## AlCuRhNi(110) slab (Pmm2), 4.3 Å film
r2SCAN meta-GGA results
remark: doubtful: it includes the strain energy of another functional's geometry
surface formation energy: 1.54 J/m^2

## Sc2Pb (P63/mmc), (10-10) surface, 8.9 Å film
DFT (PBE) results
density of electronic states g(E) within roughly 0.2 eV on either side of the Fermi level: 1.648 states/eV per atom

## Mo4Re (C2/m), (100) surface, 19.1 Å film
DFT (PBEsol) results
density of electronic states g(E) within roughly 0.2 eV on either side of the Fermi level: 0.849 states/eV per atom

## Al7Cu(110) slab (Pmmm), 11.4 Å film
DFT (PBEsol) results
surface formation energy: 0.94 J/m^2